Simulation summary

Task: estimate the optB88-vdW//rev-vdW-DF2 result for the surface reaction cyclo[C(CH2)CCCHCH]* -> cyclo[C(CH)CCCHCH]* + H* on the (110) face of D0₂₃ ZrAl3, Al-terminated (remark: the same calculation in rev-vdW-DF2 missed its lab check).
Answer: Ea from the adsorbed reactant 1.44 eV

Q: What does r2SCAN-D4/SMD//B3LYP-D4 with 12 explicit outer waters give for the aqueous equilibrium [Ge(OH)5]⁻ + C9H7NO ⇌ [Ge(C9H6NO)(OH)4]⁻ + H2O (ligand, in any protonation state: 8-hydroxyquinolinate) (remark: not checked against measurements, and ωB97M-V/SMD's mean absolute error on binding constants is 2.5 log units)?
A: The decimal logarithm of the equilibrium constant K at 25 °C is 7.5.